First-principles data

Compound  Space group  Case  lab value  Method  Remark  IP [eV]
Al₂Ba₃N₄(001) slab  Pnna  3 Ba termination above 2 N, from the bulk band edges  -  HSE06  The ionisation energy lies outside the usual range, so it may be wrong  1.69
Ga₂InSb₃(010) slab  Cc  InGaSb termination above Sb, from the bulk band edges  -  r2SCAN+rVV10  -  4.64
Ag2Ga2Te3S  C2  (001) surface, ending in Ag over Te, from the bulk band edges  -  HSE06  -  5.41
CuAs₂(001) slab  P2₁/c  CuAs termination above As, from the bulk band edges  -  HSE06  -  5.14
GdP₅(010) slab  P2₁/m  P termination above P, P and P, from the bulk band edges  -  r2SCAN  -  5.30
SrBa₂O₃(103) slab  Fddd  SrBa2O3 termination above SrBa2O3, from the bulk band edges  -  r2SCAN  -  3.48
MoTiSr₂O₆(110) slab  C2/m  Ti termination above O, from the bulk band edges  -  r2SCAN+U  -  4.42
rhombohedral barium metatitanate(10-10) slab  -  half a layer of O termination above BaTiO, from the bulk band edges  -  HSE06  -  7.01
LaP3O9  C2221  (110) surface, ending in LaO over 2 O, from the bulk band edges  -  r2SCAN  -  6.90
CeB₂O₄Cl(011) slab  P-1  O termination above BO, from the bulk band edges  -  r2SCAN+U  -  5.73
MoSr₃O₆(11-20) slab  R-3  O (out of SrO₂) termination above 2 Sr, from the bulk band edges  -  r2SCAN  -  4.41
Ba2SiSe4  P21/m  (011) surface, ending in Ba over 2 Se, from the bulk band edges  -  HSE06  -  5.02
CrScSr₃O₆(10-11) slab  R-3c  half a layer of Cr termination above O, from the bulk band edges  -  r2SCAN+U  -  3.89
Zn₄B₆O₁₂S(110) slab  I-43m  half a layer of B termination above 2 O, from the bulk band edges  -  r2SCAN  -  8.54
CaZn7O8  P3m1  (11-20) surface, ending in CaZn3O4 over O, from the bulk band edges  -  HSE06  -  5.91
GaAgSeS(110) slab  Cc  Ag termination above Se, from the bulk band edges  -  HSE06  -  5.82
R-diniobium pentoxide(001) slab  -  O termination above Nb, from the bulk band edges  Nb2O5 (phase not stated): ionisation energy 7.79 eV  r2SCAN  -  8.64
Rb₂AgS₃C₃N₃(110) slab  P2₁/c  half a layer of Ag termination above Ag, from the bulk band edges  -  HSE06  -  6.02
C₂H₄CuN₈O₂(100) slab  P-1  H termination above 2 N, from the bulk band edges  -  HSE06  -  8.36
pyrite platinum diphosphide(110) slab  -  P termination above Pt₂P₂, from the bulk band edges  -  r2SCAN  -  5.50
C₁₆H₆O₈Zn₂(110) slab  C2/c  O termination above O and H, from the bulk band edges  -  r2SCAN+rVV10  -  6.32
V₉S₈(010) slab  P1  2 S termination above V, from the bulk band edges  -  HSE06  -  5.59
inverse perovskite Ba₃SiO(010) slab  -  half a layer of Ba termination above O, from the bulk band edges  -  r2SCAN+rVV10  -  1.87
Hf3SiO8  P-43m  (110) surface, ending in 2 O over 2 Hf, from the bulk band edges  -  HSE06  -  7.86